According to r2SCAN meta-GGA, a (10-10)-oriented surface of trigonal PtAgBi₂ (P-3m1) (7.7-Å-thick slab) (remark: doubtful) has a work function of 4.24 eV.
According to HSE06 hybrid DFT, the (001) surface of V3CrMn (Cmcm) (6.1 Å film) has a work function of 4.82 eV.
According to WC, a (010)-oriented surface of monoclinic Sr₃In₄Ge₂ (C2/m) (9.2-Å-thick slab) has a work function of 3.35 eV.
According to EV93, a slab cut parallel to the (10-10) plane of Sc₃As₂S (slab thickness ca. 10 Å, Miller indices {211} in the underlying cubic lattice, In substitution at the outermost Sc positions) has a work function of 4.27 eV.
At the r2SCAN meta-GGA level, a (11-20)-oriented surface of trigonal TaTi₂SiC₄ (P3m1) (8.2-Å-thick slab) shows a work function of 3.55 eV.
At the GGA-PBEsol level, a (001)-oriented surface of perovskite calcium iridate (10.5-Å-thick slab) shows a work function of 4.51 eV.
At the r²SCAN+D3(BJ)-ATM level, the (110) surface of La2AsSb (P4/mmm) (12.6 Å film) shows a work function of 3.93 eV.
According to r²SCAN+rVV10, a (11-20)-oriented surface of rhombohedral Co₅Cu₂ (R-3m) (6.2-Å-thick slab) has a work function of 4.54 eV.
According to GGA-PBEsol, a (110)-oriented surface of cubic TiCoNiGa (F-43m) (6.1-Å-thick slab) has a work function of 4.51 eV.
At the DFT-LDA level, a slab cut parallel to the (001) plane of Sc₂ZrN₃ (approximately 10 Å thick, {110} in cubic notation) shows a work function of 2.74 eV.
According to N12, a (110)-oriented surface of tetragonal Ru₄CoAl₅ (P4/mmm) (8.3-Å-thick slab) has a work function of 4.56 eV.
According to GGA-PBEsol, the (110) surface of PdNi3 (P4/mmm) (3.6 Å film) has a work function of 5.16 eV.
At the WC level, a (110)-oriented surface of tetragonal PdAu₈ (I4/mmm) (18.2-Å-thick slab) shows a work function of 5.09 eV.
At the HSE06 hybrid DFT level, a (100)-oriented surface of tetragonal Rh₂ZnIn₂ (P4/mbm) (13.0-Å-thick slab) shows a work function of 4.18 eV.
At the N12 level, a (010)-oriented surface of monoclinic PdAgS₄ (P2/c) (11.6-Å-thick slab) shows a work function of 5.00 eV.
According to r2SCAN meta-GGA, a (001)-oriented surface of cubic Al₅S₈ (F-43m) (14.7-Å-thick slab) has a work function of 6.17 eV.